Task: estimate the r²SCAN+rVV10 result for polar orthorhombic (Pca21) ZrO2 with Ca on 6.25% of the cation sites and W on 6.25% of the cation sites (stress-free, one quasi-random Zr28Ca2W2O64 cell, lowest unconstrained path found for polarization reversal in 32 formula units).
Answer: V$_{TS}$ per cation 34.45 Å^3 and computed energy gap (at the transition state) 3.15 eV

Q: What does harmonic transition-state theory on r²SCAN+rVV10//rev-vdW-DF2 give for the dissociation of Si$_{3}$H$_{8}$* into SiH$_{3}$SiHSiH$_{3}$* and H* on the Si-terminated (112) surface of tetragonal WSi$_{2}$ precovered with 9.6 Si/nm² (A = 1.24 nm²) (remark: the same calculation in rev-vdW-DF2 missed its lab check on clean surfaces' barriers; the surface itself rearranges)?
A: The 300 °C reverse rate constant per site at unit coverages, log10(k/s⁻¹) is -1.6.